Calculated properties

| Crystal | Functional | Interface separation energy [J m-2] | Smallest cross-interface atomic separation [Å] | Contact potential difference (CPD) [eV] |
|---|---|---|---|---|
| B2 ErMg(100)/cubic tantalum nitride (100) stack, lattice match 2 | r²SCAN+rVV10 | 2.59 | 2.14 | -0.0345 |